When Sb diffusing interstitially in YOF in No. 166 (rhombohedral, -1 charge state) is calculated with r2SCAN (remark: In r2SCAN the search met a form with two or more host atoms on other elements' sites, 1.8 eV under the path's top), the E_mig within the (0 0 1) plane is 1.77 eV and the 3D migration energy Em (upper bound) is 1.96 eV.
When N migration by the vacancy mechanism in HfSiO4 in I41/amd (zircon-type, on O's site, paired with a vacancy of O, charge -1) is calculated with HSE06 (remark: At the highest saddle the closed shell isn't the lowest electronic state), the migration barrier along [0 1 0] is 4.25 eV and the maximum E_saddle among steps that move the dopant is 4.20 eV.
When vacancy-mediated Cl diffusion on the O sublattice in TiO2 (anatase, +3 charge state) is calculated with RPA+ on r2SCAN's orbitals (remark: The r2SCAN search in 96 sites also met a path whose top is at only about 1.5 eV; this method missed its lab check), the 3D migration barrier is 1.72 eV.
We ran HSE06 on Sn migration by the interstitial mechanism in SrTiO3 in I4/mcm (tetragonal, charge +4) and found that its 3D migration barrier is 2.04 eV.
When Bi migration by the vacancy mechanism in SiC in F-43m (3C, on Si's site, paired with a vacancy of Si, charge -1, unpaired electrons: 2) is calculated with r2SCAN (remark: The final single points moved r2SCAN's barrier by +0.19 eV, so it depends on the k-points, or on which electronic state a run finds; At the lowest form or the saddle a carrier is only weakly bound, and spreads over much of the supercell; In HSE06 the form with 0 unpaired electrons is 0.09 eV lower, and its own barrier is 4.93 eV), the 3D migration barrier is 4.32 eV and the maximum E_saddle among steps that move the dopant is 2.90 eV.
When O diffusion via vacancies in HfO2 (polar orthorhombic, +2 charge state) is calculated with r2SCAN (remark: not checked against measurements), the activation energy for one nearest-neighbor hop (2.52 Å) is 0.55 eV.
We ran r2SCAN on vacancy-mediated Ti diffusion on the Au sublattice in Au in No. 225 (fcc) and found that its 3D migration barrier is 1.02 eV, its maximum E_saddle among steps that move the dopant is 1.02 eV, its Qd is 1.41 eV, its formation energy of a vacancy is 0.46 eV and its Eb (solute–vacancy, positive = attractive) is 0.08 eV.
We ran r2SCAN on I diffusion via vacancies in RbI (rock-salt, +1 charge state) and found that its activation energy for one nearest-neighbor hop (5.23 Å) is 0.62 eV.
We ran r2SCAN on Au diffusing interstitially in Al2O3 (corundum, +1 charge state) (remark: this method missed its lab check) and found that its 3D migration barrier is 1.22 eV.
We ran RPA+ on r2SCAN's orbitals on Fe diffusing interstitially in ZnO (wurtzite, +3 charge state, unpaired electrons: 5) (remark: In r2SCAN a form with the displaced host atom further from the guest, or the host further rearranged, lies up to 0.3 eV below the lowest compact form; this method missed its lab check) and found that its E_mig (within the (0 0 1) plane) is 1.24 eV.
We ran RPA+ on HSE06's orbitals on S migration by the interstitial mechanism in ZnSe (zinc-blende, charge 0) (remark: this method missed its lab check) and found that its 3D migration barrier is 0.35 eV.
When S migration by the interstitial mechanism in BN in P63/mmc (hexagonal, charge -2) is calculated with r2SCAN, the E_mig within the (0 0 1) plane is 0.91 eV.
We ran r2SCAN on a learned potential's paths on Sc diffusion via vacancies in Sc5Si3 in No. 193 (path: the easiest) and found that its migration energy is 1.28 eV.
We ran HSE06 on F diffusing interstitially in AlAs (zinc-blende, -1 charge state) (remark: not checked against measurements) and found that its 3D migration barrier is 1.35 eV.
When H diffusing interstitially in ZrO2 in No. 137 (tetragonal, -1 charge state) is calculated with HSE06, the 3D migration barrier is 1.07 eV.
We ran CCSD(T) embedded in RPA+ on vacancy-mediated Be diffusion on the Ga sublattice in GaAs (zinc-blende, -4 charge state) (remark: The guest and the vacancy have formal charges of one sign, so they may repel, and be kept together only by the definition; this method missed its lab check) and found that its 3D migration barrier is 2.04 eV.
When vacancy-mediated Hf diffusion on the Al sublattice in AlN in No. 186 (wurtzite, -2 charge state) is calculated with r2SCAN, the 3D migration barrier is 2.92 eV and the maximum E_saddle among steps that move the dopant is 1.11 eV.
When C migration by the interstitial mechanism in SnO (tetragonal, charge -2) is calculated with RPA+ on HSE06's orbitals (remark: In r2SCAN a form with the displaced host atom further from the guest, or the host further rearranged, lies up to 0.8 eV below the lowest compact form; The program warned of gap_may_close; this method missed its lab check), the E_mig (within the (0 0 1) plane) is 1.42 eV.
When Ag diffusion via vacancies in AgMg2AlSe4 in No. 121 (ion charge: 1, path: the easiest) is calculated with HSE06 on a learned potential's paths, the migration energy is 1.19 eV.
We ran HSE06 on P diffusing interstitially in Sc2O3 in No. 206 (bixbyite, +5 charge state) (remark: r2SCAN's barrier changed by -0.66 eV from the smaller supercell to the larger, so it may not be converged in the cell's size) and found that its 3D migration barrier is 2.33 eV.
When La diffusion via vacancies in monoclinic LaVO3 (ion charge: 3, path: the easiest) is calculated with r2SCAN+U on a learned potential's paths, the migration energy is 2.90 eV.
We ran r2SCAN on Al migration by the interstitial mechanism in Y2O3 (bixbyite, charge +1) (remark: this method missed its lab check) and found that its 3D migration barrier is 0.91 eV.
We ran RPA+ on HSE06's orbitals on Na diffusion via vacancies in NaCl (rock-salt, -1 charge state) and found that its activation energy for one nearest-neighbor hop (3.97 Å) is 0.67 eV.
We ran r2SCAN on Na migration by the interstitial mechanism in InP in F-43m (zinc-blende, charge +1) and found that its 3D migration barrier is 0.90 eV.
When vanadium diffusing interstitially in WS2 in No. 194 (bulk 2H, +2 charge state, unpaired electrons: 3) is calculated with r2SCAN (remark: r2SCAN's barrier changed by -0.15 eV from the smaller supercell to the larger, so it may not be converged in the cell's size), the E_mig within the (0 0 1) plane is 1.35 eV.
We ran RPA+ on HSE06's orbitals on Ru diffusing interstitially in BAs (zinc-blende, neutral, unpaired electrons: 2) (remark: this method missed its lab check) and found that its 3D migration barrier is 2.08 eV.
We ran RPA+ on r2SCAN's orbitals on Cr diffusing interstitially in GaSb (zinc-blende, +1 charge state, unpaired electrons: 5) and found that its 3D migration barrier is 0.35 eV.
When Si migration by the vacancy mechanism in SnO2 in P42/mnm (rutile, on Sn's site, paired with a vacancy of Sn, charge -4) is calculated with HSE06, the migration barrier along [0 0 1] is 2.16 eV and the maximum E_saddle among steps that move the dopant is 2.00 eV.
We ran r2SCAN on Na diffusing interstitially in Si3N4 in No. 176 (β-phase, +1 charge state) and found that its migration barrier along [0 0 1] is 0.01 eV.
When H diffusing interstitially in LaAlO3 in No. 167 (rhombohedral, +1 charge state) is calculated with HSE06, the 3D migration barrier is 0.23 eV.
We ran r2SCAN on Sn diffusing interstitially in ordered Si0.5Ge0.5 in No. 216 (ordered zinc-blende, neutral) and found that its 3D migration barrier is 1.19 eV.
We ran r2SCAN on a learned potential's paths on O migration by the vacancy mechanism in β-TaON in P21/c (charge: -2, path: the easiest) and found that its migration energy is 1.08 eV.